Simulation summary

According to DFT (r2SCAN), SnHfO4 in I-4m2, tetragonal has an electron Frohlich coupling of 1.44, an electron polaron binding of 117 meV, an electron polaron mass of 0.58 m_e, a hole Frohlich coupling of 3.57, a hole polaron binding of 298 meV and a hole polaron mass of 6.0 m_e.
At the r2SCAN+rVV10 level, UCu2Ba2Se5 in C2/m, monoclinic shows a nearest neighbours (Cu–Se) of 2.42 Å, a nearest neighbours (U–Se) of 2.81 Å and a nearest neighbours (Ba–Se) of 3.18 Å.
According to DFT (r2SCAN), Ge3Sb4O12 in I-43d, cubic has a mean longitudinal polar phonon of 58 meV.
According to r2SCAN+rVV10, Ba5Bi3F in I4/mcm (at 300 K) has a frequency below which heat is carried (50%) of 24 cm-1 and a frequency below which heat is carried (90%) of 80 cm-1.